Computed values

Crystal & Space group & System & Functional & Result \\
\hline
MgRh$_{2}$Sn & Fm$\bar{3}$m & (2 2 1) face & DFT-r2SCAN & work function 4.2 eV \\
MgV$_{3}$O$_{8}$ & C2/m & - & r²SCAN+U & V/N 12 Å³ per atom \\
CaAs$_{2}$P & P$\bar{1}$ & (1 0 0) face & r²SCAN+rVV10 & surface formation energy 0.6 J m⁻² \\
Ca$_{3}$V$_{10}$O$_{25}$ & P1 & - & r²SCAN+U & V/N 13 Å³ per atom \\
zircon-type scandium arsenate & I4$_{1}$/amd & - & DFT-HSE06 & calculated bandgap 6.0 eV \\
antiperovskite Fe$_{3}$NiN & - & (2 1 1) face & DFT-r2SCAN & surface formation energy 1.9 J m⁻² \\
CuMo$_{2}$O$_{7}$ & P2/c & - & r²SCAN+U+rVV10 & V/N 15 Å³ per atom \\
CsCoO2 & Cmce & - & the RPA on the spins' coupling (on r²SCAN+U's orbitals) & RPA energy difference ΔE = E(AFM) − E(FM) -175 meV per magnetic atom; single-anion-mediated magnetic coupling from the RPA -87.4 meV \\